DFT results

The band of the antisymmetric Sn-O stretch of O bonded to Hf and three Sn (the lower in wavenumber of 2 such; one mode per cell) at the reacting site after the step HfCl4 → HfCl3* + Cl* on clean (110) facet of rutile SnO₂ (cell area 1.3 nm²) was studied in DFT-PBEsol (remark: not checked against measurements; the product may have lower forms; less sure, as it couples to atoms that were held), where its infrared intensity per cell for polarization perpendicular to the surface equals 0.0 km/mol.
The band of the Si-O stretch of O bonded to three Al and Si (mixed with the symmetric Al-O stretch of O bonded to three Al and Si; one mode per cell) at the reacting site after the step SiMe2(NMe2)2 → SiMe2(NMe2)* + NMe2* on adsorbate-free (0001) surface of the α polymorph of Al₂O₃ (cell area 1.4 nm²) was studied in DFT-PBEsol (remark: not checked against measurements; other bonds also changed, which the equation doesn't show; the product may have lower forms; rough, from few k-points), where its in-plane infrared intensity Ix + Iy per cell equals 29 km/mol.
The band of the umbrella of CH3 bonded to C (3 modes per cell) at the reacting site after the step Ru(dmbd)(CO)3 → Ru(dmbd)(CO)2* + CO* (dmbd = 2,3-dimethylbutadiene) on adsorbate-free Al(111) (cell area 1.1 nm²) was studied in rev-vdW-DF2 (remark: not checked against measurements; the product may have lower forms), where its infrared intensity per cell for polarization perpendicular to the surface equals 1.7 km/mol.
The band of the Hf-O stretch of OH bonded to Hf (mixed with the bend of OH bonded to Hf; the 2nd highest in wavenumber of 3 such; one mode per cell) at the reacting site after the step O-HfCl(OH)2* + H2O → O-Hf(OH)3* + HCl (earlier: HfCl4 binds at O-H and loses Cl as HCl, then H2O replaces the grafted group's Cl with OH, releasing HCl (twice)) on low-cristobalite SiO₂(101) (single-silanol coverage: 4.9 nm⁻²) (cell area 1.6 nm²) was studied in DFT-PBEsol (remark: not checked against measurements; the product may have lower forms; rough, from few k-points), where its in-plane infrared intensity Ix + Iy per cell equals 78 km/mol.
Within r²SCAN+rVV10, the band of the bend of OH bonded to two Hf (the 2nd highest in wavenumber of 3 such; one mode per cell) at the reacting site before the step O-H* + HfCp2Cl2 → O-Hf(C5H5)2Cl* + HCl on hydroxylated monoclinic HfO2(-111), with 2.3 terminal OH and 2.3 bridging OH per nm² (1.3 nm² cell) (remark: not checked against measurements; other bonds also changed, which the equation doesn't show) is found to have an infrared intensity per cell for polarization perpendicular to the surface of 57 km/mol.
The band of the scissor of NH2 bonded to Hf and Si (one mode per cell) at the reacting site before the step N-Hf(NH2)(NEtMe)2* + NH3 → N-Hf(NH2)2(NEtMe)* + HNEtMe (earlier: Hf(NEtMe)4 binds at N-H and loses NEtMe as HNEtMe, then NH3 replaces the grafted group's NEtMe with NH2, releasing HNEtMe) on NH₂/NH-terminated β-Si₃N₄(0001) (6.0 NH₂ nm⁻², 6.0 NH nm⁻²) (cell area 1.5 nm²) was studied in DFT-PBEsol (remark: not checked against measurements), where its infrared intensity per cell for polarization perpendicular to the surface equals 3.6 km/mol.
The band of the bend of CH bonded to two C and Ru (mixed with the C-C stretch of CH bonded to two C and Ru; the 4th highest in wavenumber of 6 such; 2 modes per cell) at the reacting site after the step Si-H* + RuCp2 → Si-Ru(C5H5)* + CpH on Si(100)-(2×1), with one H on each dimer atom (1.2 nm² cell) was studied in DFT-PBEsol (remark: not checked against measurements; the product may have lower forms), where its infrared intensity per cell for polarization perpendicular to the surface equals 2.1 km/mol.
Within r²SCAN+rVV10, the band of the twist of NH2 bonded to two Mo (one mode per cell) at the reacting site before the step NH2* → NH* + H* (earlier: NH2 is adsorbed alone) on bare Mo(110) (1.1 nm² cell) (remark: not checked against measurements) is found to have an infrared intensity per cell for polarization perpendicular to the surface of 0.0 km/mol.